Task: estimate the DFT (r2SCAN) result for Mg6Te5S (P31m).
Answer: harmonic average of the effective mass of holes over crystal directions 0.576 mₑ, largest normal-mode wavenumber at the simulation cell's Brillouin-zone center 316.0 cm-1 and energy of mixing ΔE_mix (reference states: MgTe and MgS, both in space group P63mc) 16.56 meV per atom

Task: estimate the hybrid DFT (HSE06) result for Ni3Sn (P63/mmc) (-1.2% uniaxial strain along [1-100]).
Answer: minimum optical phonon frequency ω_min at the Γ point (imaginary modes negative) 102.0 cm-1

Task: estimate the DFT (r2SCAN) result for orthorhombic Hf5VPd4 (Cmmm, No. 65).
Answer: DOS within ~0.4 eV of E_F 0.606 states/eV per atom, spin polarisation near the Fermi level -14.16 %, largest normal-mode wavenumber at the simulation cell's Brillouin-zone center 206.4 cm-1 and highest spin magnetic moment among all atomic sites 2.522 μB

Task: estimate the PET-MAD-S 1.6 (machine-learned potential) result for tetragonal IrAlCu6 (P4/mmm, No. 123).
Answer: minimum optical phonon frequency ω_min at the Γ point (imaginary modes negative) 120.8 cm-1